DFT results

Formula  Symmetry  Case  Method  Remark  Result  measured
SnW₃O₈  Immm, No. 71  -  LDA  -  density of states within about 0.4 eV of the Fermi energy 0.422 states/eV per atom  -
PtTe  R-3m  (11-20) surface, 7.9 Å film  WC  -  E_vac − E_F 4.88 eV  -
HfTi₃O₈  C222, No. 21  neutral xenon at an interstitial site, 36-atom cell, from the pure elements  r2SCAN  -  defect formation energy 8.38 eV  -
CrOCl  -  neutral O vacancy in a sheet, 24-atom cell, from the pure elements  vdW-DF-C09  doubtful: it includes the strain energy of another functional's geometry  defect formation energy 5.09 eV  -
GaAl₅N₆  -  (101̄0)-oriented slab, about 9 Å thick ({11-20} on the underlying hexagonal axes), with Sc for the outermost Al  optB88-vdW  -  computed smallest direct gap 2.092 eV  -
Ca2Y2CAs2  P-6m2  -  PBEsol  -  heat of formation -0.63 eV per atom  -
YIn₃O₆  Pm, No. 6  -  r2SCAN  -  V/N 12.6 Å3/atom  -
ScGaAl2O6  R3  neutral Al vacancy (site 1 of 2), 40-atom cell  HSE06  -  computed largest energy gap near the Fermi level 4.599 eV; computed occupied-unoccupied gap 1.045 eV; total magnetization of the cell 3 Bohr magnetons; maximum atom-resolved spin moment 0.595 Bohr magnetons  -
Ba3ZrTi2O9  Cmm2  neutral Ba vacancy (site 2 of 2), 30-atom cell  r2SCAN  -  maximum atom-resolved spin moment 0.209 Bohr magnetons  -
Li₂TaNbO₆(010) slab  Amm2, No. 38  13.1 Å film  PBE  -  electron affinity (EA) 4.36 eV  -
zincblende gallium monoarsenide  -  neutral gallium self-interstitial, 32-atom cell, As-rich  PBE  -  defect formation energy 3.47 eV  -
CdZnTe₂  P3m1, No. 156  -  PBE+D4  -  V/N 31.8 Å3/atom  -
germanium (Ge)  Ia3̄, No. 206  (110) face, 7.4 Å film, hydrogen-capped  revPBE  -  computed E_gap 0.40 eV  -
TaWTe₄  Pmn2₁, No. 31  -  PBE  -  V/N 27.7 Å3/atom  -
Sb₃GaSeS₃Te₂  Cm, No. 8  two-dimensional (2D) nanosheet, 1 layer  rev-vdW-DF2  doubtful  E_vac − E_VBM 5.80 eV  -
Rb₂Al₂As₂O₇  Imm2, No. 44  -  MACE-MPA-0 (machine-learned potential)  -  heat of formation -2.26 eV per atom  -
FeTi₂S₄(001) slab  C2/m, No. 12  10.0 Å film  r²SCAN+rVV10  doubtful: it includes the strain energy of another functional's geometry  surface energy σ 2.02 J/m²  -
In₄Ga₂Se₃S₃  Cm, No. 8  -  HSE06@PBE  -  computed E_gap 1.81 eV  -
Sc3Al2N5  C2/m  -  PBE  -  computed largest energy gap near the Fermi level 0.558 eV; computed occupied-unoccupied gap 0.558 eV  -
Ta₂VC₃(010) slab  Immm, No. 71  4.4 Å film  PET-MAD-S 1.6 (machine-learned potential)  -  surface energy σ 1.81 J/m²  -
zinc telluride (ZnTe)  F4̄3m, No. 216  -  r2SCAN  -  longitudinal sound velocity v_l (polycrystalline) 3.859 km/s; aggregate shear-wave velocity V_S 2.121 km/s; Debye temperature (elastic) 230.3 K  longitudinal speed of sound = 3.8 km/s (298 K), Debye temperature = 223 K
YCo4Ni  Cmmm  -  MACE-MPA-0 (machine-learned potential)  -  K_0 148 GPa  -
Mg3Zn2CdS3Se3  Cm  -  PBE0@PBE  -  computed E_gap 3.31 eV  -
CoNi2Si6  I4/mmm  (100) surface, 7.6 Å film  PBEsol  doubtful: it includes the strain energy of another functional's geometry  surface energy σ 1.75 J/m²  -